{"formula": "NaAg3ZrSe2S2", "sg": "Cmm2", "xc": "PBEsol", "hole mass (harmonic mean over directions) [m_e]": 0.661, "shear modulus (Hill average) [GPa]": 12.71, "Young's modulus (Hill average) [GPa]": 34.17, "highest zone-centre vibration of the computed cell [cm⁻¹]": 372.1, "energy of mixing from NaAg3ZrSe4 and NaAg3ZrS4 in the P-43m structure [meV/atom]": -2.963, "Poisson's ratio (Hill average)": 0.344}
{"formula": "LiMgPtSb", "sg": "F-43m", "case": "(110) surface, 4.6 Å film", "xc": "PBEsol", "surface energy [J/m²]": 0.73}
{"formula": "monoclinic ZrTiSe₄", "sg": "C2/m, No. 12", "case": "neutral titanium-on-zirconium antisite defect, 36-site supercell", "xc": "LDA", "density of states within about 0.4 eV of the Fermi level [states/eV per atom]": 0.315}
{"formula": "monoclinic Ta₂PdS₆", "sg": "C2/m, No. 12", "case": "carbon replacing sulfur (site 3 of 3), on 1 of 18 sublattice sites", "xc": "PET-OMat-S (machine-learned potential)", "remark": "doubtful: it includes the strain energy of another functional's geometry", "substitution energy [eV]": 3.75}
{"formula": "orthorhombic La₄PSb₃", "sg": "Cmmm, No. 65", "xc": "SevenNet-l3i5 (machine-learned potential)", "bulk modulus [GPa]": 57}
{"formula": "tetragonal Cs₂ThBr₅I", "sg": "I4mm, No. 107", "case": "neutral iodine self-interstitial, 36-site supercell", "xc": "DD-RSH-CAM", "calculated widest gap near the Fermi level [eV]": 3.274, "calculated gap between filled and empty levels [eV]": 2.651, "net spin moment of the cell [μB]": 1, "largest spin moment on one atom [μB]": 0.733}
{"formula": "TlCdAsBr6", "sg": "P312", "xc": "HSE06", "calculated band gap [eV]": 3.29}
{"formula": "orthorhombic Hg₂Zn₃S₅", "sg": "Imm2, No. 44", "case": "(100) face, 3.9 Å slab", "xc": "HSE06", "electron affinity [eV]": 3.54}
{"formula": "LaPtGe2", "sg": "Cmcm", "case": "(001) surface, 4.4 Å film", "xc": "r2SCAN+SOC", "density of states within about 0.2 eV of the Fermi level [states/eV per atom]": 0.816}
{"formula": "Ra2VNbO6", "sg": "Fm-3m", "case": "neutral O vacancy, 30-atom cell", "xc": "PBEsol", "remark": "not the ground state", "mean outward shift of the defect site's first shell of neighbours [Å]": 0.092, "largest shift of a host atom [Å]": 0.141}
{"formula": "CeRuAsO", "sg": "P4/nmm", "case": "(100) surface, 8.1 Å film", "xc": "r2SCAN+SOC", "density of states within about 0.2 eV of the Fermi level [states/eV per atom]": 0.840, "largest spin moment on one atom [μB]": 0.757, "largest orbital moment on one atom, in size [μB]": 0.204}
{"formula": "monoclinic Ba₅CrN₅", "sg": "C2/m, No. 12", "xc": "r2SCAN50", "calculated gap between filled and empty levels [eV]": 2.033}
{"formula": "monoclinic Pd₄GeSi₃", "sg": "Pm, No. 6", "case": "zinc replacing silicon (site 3 of 3), on 1 of 12 sublattice sites", "xc": "r2SCAN", "density of states within about 0.4 eV of the Fermi level [states/eV per atom]": 0.245}
{"formula": "monoclinic Pd₂NiTe₆", "sg": "C2/m, No. 12", "case": "(010) face, 8.0 Å slab", "xc": "r2SCAN-L", "remark": "doubtful: it includes the strain energy of another functional's geometry", "surface energy [J/m²]": 0.49}
{"formula": "ScTi3In3", "sg": "P63/m", "case": "(0001) surface, 4.7 Å film", "xc": "PBEsol", "surface energy [J/m²]": 1.31}
{"formula": "hexagonal SrAuP", "sg": "P6̄m2, No. 187", "case": "(112̄0) face, 4.3 Å slab", "xc": "MS1", "electron affinity [eV]": 2.57}
{"formula": "monoclinic W₃MoSSe₇", "sg": "Pm, No. 6", "xc": "DD-r2SCANH", "calculated widest gap near the Fermi level [eV]": 1.456, "calculated gap between filled and empty levels [eV]": 1.456}
{"formula": "orthorhombic MnZnSnSe₄", "sg": "Imma, No. 74", "xc": "HSE12s", "largest spin moment on one atom [μB]": 4.607}
{"formula": "HfTiInN", "sg": "P-3m1", "case": "Zr substituting for Ti, 1 in 8", "xc": "MACE-MPA-0 (machine-learned potential)", "substitution energy [eV]": 0.14}
{"formula": "rhombohedral LaAg₂Zn", "sg": "R3̄m, No. 166", "case": "(101̄0) face, 7.9 Å slab", "xc": "EV93", "remark": "doubtful: the cells may differ in a second way, such as a distortion that only some of them made, so their differences needn't come from the stated change", "density of states within about 0.2 eV of the Fermi level [states/eV per atom]": 0.788}
{"formula": "tetragonal TiNb₂Mn₃", "sg": "P4/mmm, No. 123", "case": "(110) face, 8.5 Å slab", "xc": "AM05", "work function [eV]": 4.17}
{"formula": "Rh5PtAl6", "sg": "Cmmm", "case": "neutral Rh vacancy (site 3 of 3), 36-atom cell, from the pure elements", "xc": "vdW-DF", "remark": "doubtful: it includes the strain energy of another functional's geometry", "defect formation energy [eV]": 1.38}
{"formula": "hexagonal Zr₃PtPd₂Al₃", "sg": "P6̄2m, No. 189", "case": "(101̄0) face, 11.9 Å slab", "xc": "PBEsol", "density of states within about 0.2 eV of the Fermi level [states/eV per atom]": 0.691}
{"formula": "orthorhombic AgAl", "sg": "Pmmn, No. 59", "case": "(001) face, 9.4 Å slab", "xc": "r2SCAN", "mean distance to the nearest neighbour [Å]": 2.665, "distance between the film's outermost nuclei [Å]": 8.239, "shortest distance between two atoms [Å]": 2.635}